Computed values

1. Si: silicon with 1 P and 2 Sb added, and 4 Si removed, in charge state +2, structure cde054: r2SCAN E − E_start -0.46 eV